When hexagonal MgMoN2(10-10) on top of rhombohedral CuRhO2(11-20) is calculated with r2SCAN+rVV10, the work of separation W_sep is 2.04 J m-2, the d_min (film–substrate) is 1.93 Å and the interface dipole potential step ΔV is -1.20 eV.
When the interface of KTaO3 with KTa0.5Nb0.5O3, strained to NdScO3 (001) is calculated with a dielectric-dependent hybrid+SOC (remark: this method failed a lab check: barrier for electrons), the conduction band discontinuity ΔEc (positive if higher in the second layer) is -0.369 eV.
When a bilayer with Sb2Te3 on top of GeH is calculated with r2SCAN+rVV10 with HSE06 band edges (remark: this method failed a lab check: barrier for holes), the valence band discontinuity ΔEv (positive if higher in the bottom layer) is 0.0578 eV.
When the cubic Mg3P2(110)/cubic Mg2GeO4(110) heterojunction is calculated with r2SCAN+rVV10 with HSE06 band edges, the valence band discontinuity ΔEv (positive if higher in the film) is 3.09 eV and the conduction band discontinuity ΔEc (positive if higher in the film) is 0.0709 eV.
When the rhombohedral CaSnO3(01-12)/cubic Cu3TaTe4(110) heterojunction is calculated with r2SCAN+rVV10 with HSE06 band edges, the valence band discontinuity ΔEv (positive if higher in the film) is -2.64 eV and the conduction band discontinuity ΔEc (positive if higher in the film) is 0.533 eV.
When cubic Al(111) on top of cubic CuAu3(111) is calculated with r2SCAN+rVV10, the work of separation W_sep is 2.91 J m-2, the d_min (film–substrate) is 2.65 Å and the contact potential is -1.03 eV.
We ran r2SCAN+rVV10 on cubic Cu(100) on top of cubic BaSe(100) and found that its d_min (film–substrate) is 2.51 Å and its interface dipole potential step ΔV is 2.02 eV.
When the interface of GaP with GaAs, strained to GaAs0.5P0.5 (001) is calculated with HSE06+SOC, the conduction band discontinuity ΔEc (positive if higher in the second layer) is 0.00108 eV, the valence band discontinuity ΔEv (positive if higher in the first layer) is -0.503 eV, the calculated bandgap of the first layer is 1.91 eV and the calculated bandgap of the second layer is 1.41 eV.
We ran r2SCAN+rVV10 with HSE06 band edges on P63/mmc Ti(0001) on R-3c GaF3(10-11) (remark: this method failed a lab check: a barrier's change between two metals on one substrate) and found that its barrier height ΦBn is 0.202 eV and its barrier height ΦBp is 7.56 eV.
When tetragonal La2BiO2(101) on top of hexagonal MoTe2(0001) is calculated with r2SCAN+rVV10, the d_min (film–substrate) is 3.21 Å and the interface dipole potential step ΔV is -2.42 eV.
When R-3m MgCN2(01-12) on P3221 SiO2(10-10) is calculated with r2SCAN+rVV10, the d_min (film–substrate) is 1.77 Å.
We ran r2SCAN+rVV10 on hexagonal Cd(0001) on top of orthorhombic LaBO3(101) (remark: this method failed a lab check: work of separation) and found that its work of separation W_sep is 0.571 J m-2.